| compound | symmetry | case | experiment | functional | remark | result |
|---|---|---|---|---|---|---|
| (20-21)-oriented zirconium(III) nitride surface | P63/mmc | - | - | DFT-PBEsol | - | specific surface energy 1.77 J m-2 |
| bismuth vanadium tetraoxide | Ama2 | - | - | DFT-r2SCAN | - | net magnetization 0.00 Bohr magnetons per atom |
| CoFeScO4 | R3m | - | - | r2SCAN+U | - | largest atom-resolved magnetic moment 3.79 Bohr magnetons; saturation magnetization 0.00 T; energy change from FM to the most stable non-FM ordering -138 meV per magnetic atom |
| Na2CoAlO4 | Pc | - | - | DFT-r2SCAN | - | net magnetization 0.00 Bohr magnetons per atom |
| La4Co3RhGe4 | P-42m | - | - | DFT-r2SCAN | - | largest atom-resolved magnetic moment 1.54 Bohr magnetons; saturation magnetization 0.04 T; absolute DOS spin polarization at E_F 7 %; energy change from FM to the most stable non-FM ordering -25 meV per magnetic atom |
| (100)-oriented zircon scandium orthovanadate surface | - | - | - | DFT-r2SCAN | - | IP 7.88 eV |
| (102)-oriented La2Fe3RhGe4 surface | P-4m2 | - | - | DFT-r2SCAN | - | specific surface energy 1.23 J m-2 |
| TaNi2Te2 | Pnma | - | - | DFT-r2SCAN | - | bulk resistivity at room temperature 59.9 μΩ-cm |
| Au2Ga3Al | P4/nmm | (100) surface | - | DFT-r2SCAN | - | work function φ 4.50 eV |
| YAgS2 | R-3m | - | - | DFT-r2SCAN | - | formation energy -1.53 eV/atom |
| Zr3O | R-3 | (2-1-16) surface | - | DFT-r2SCAN | - | specific surface energy 1.88 J m-2 |
| Ti5V2MnC8 | I4/mmm | - | - | DFT-r2SCAN | the magnetic order is undecided | largest atom-resolved magnetic moment 2.35 Bohr magnetons; saturation magnetization 0.17 T; absolute DOS spin polarization at E_F 20 % |
| BaTe2F10 | C2/c | - | - | HSE06+D3 | - | net magnetization 0.00 Bohr magnetons per atom |
| MnVI4 | Fdd2 | - | - | r2SCAN+U+rVV10 | - | G-modulus 18 GPa; Young modulus 45 GPa |
| Mn9FeZnAl4B10 | Amm2 | - | - | DFT-PBEsol | - | formation energy -0.46 eV/atom |
| diiron trioxide | Pmma | - | Fe2O3 (maghemite (γ)): saturation magnetisation 0.528 T | r2SCAN+U | - | saturation magnetization 0.00 T; energy change from FM to the most stable non-FM ordering -282 meV per magnetic atom |
| zinc zirconate | Pc | - | - | DFT-r2SCAN | - | calculated minimum direct energy gap 1.78 eV |
| Ca2RuO5 | P212121 | - | - | DFT-r2SCAN | - | formation energy -2.17 eV/atom |
| YPtBi | F-43m | - | - | r2SCAN+rVV10 | - | formation energy -1.16 eV/atom |
| Al3O5 | Immm | - | - | DFT-r2SCAN | - | formation energy -2.85 eV/atom |
| Be4SnS4 | P-3m1 | - | - | r2SCAN+rVV10 | - | net magnetization 0.00 Bohr magnetons per atom |
| Co2Mo5N8 | P2/c | - | - | DFT-r2SCAN | - | G-modulus 158 GPa; Young modulus 396 GPa |
| trilithium niobate | P-1 | - | - | DFT-r2SCAN | - | K_0 55 GPa |
| BiGeSe4 | P2/c | - | - | r2SCAN+rVV10 | - | crystallographic density D_x 5.80 g/cc; decomposition energy (negative if stable) 30 meV atom⁻¹; cohesive energy per atom 3.21 eV/atom |
| Co4Pt3Sb | R-3m | - | - | DFT-r2SCAN | - | largest atom-resolved magnetic moment 2.06 Bohr magnetons; saturation magnetization 0.00 T; absolute DOS spin polarization at E_F 0.00 %; energy change from FM to the most stable non-FM ordering -6 meV per magnetic atom |
| CoRu2 | P-3m1 | double counting: fixed, bands: pbesol, kelvin: 600 | - | PBEsol+DMFT at 600 K with a fixed double counting | - | smaller of the magnetic-ion shares of the valence and conduction band edge states in DMFT, taken as 0 when no gap exists or a wide band sets it 0.00 % |
| Zr6MnRu3Zn2O2 | R-3m | - | - | DFT-r2SCAN | - | formation energy -1.14 eV/atom |
| Mn2TiSi | Fm-3m | - | - | DFT-r2SCAN | - | crystallographic density D_x 6.49 g/cc; decomposition energy (negative if stable) 90 meV atom⁻¹; cohesive energy per atom 4.36 eV/atom; density of states at the Fermi level 0.64 per eV per atom |
| (100)-oriented Pt8ReO4(PO4)(SO4)6 surface | P-4 | - | - | DFT-r2SCAN | - | specific surface energy 0.48 J m-2 |
| Ca3WInAs5 | Cm | - | - | DFT-r2SCAN | - | crystallographic density D_x 5.24 g/cc; decomposition energy (negative if stable) 117 meV atom⁻¹; cohesive energy per atom 3.86 eV/atom; density of states at the Fermi level 0.14 per eV per atom |
| Fe2MoO6 | Pbcn | - | - | r2SCAN+U | - | formation energy -1.73 eV/atom |
| Sr5Ti3Si16N28 | P-43m | (110) surface | - | DFT-r2SCAN | - | specific surface energy 1.54 J m-2 |